DFT results

PBEsol on r2SCAN+rVV10 geometries run on m-HfO2 (001) slab in vacuum (P21/c, 6 cation layers), 2×1 cell, bare, doped with 2 N for O and 1 O vacancy per 53 Å² cell, dopants in the middle layers (remark: not checked against measurements) finished: E_sol (NH3 in, H2O out) = 3.051 eV per N, size of the change in the vacuum-level discontinuity caused by doping = 0.12 eV
r2SCAN+rVV10 run on m-ZrO2 (-111) slab in vacuum (P21/c, 6 cation layers), bare, doped with 2 N for O and 1 O vacancy per 44 Å² cell, dopants in the middle layers (remark: not checked against measurements) finished: E_sol (NH3 in, H2O out) = 3.262 eV per N, size of the change in the vacuum-level discontinuity caused by doping = 0.24 eV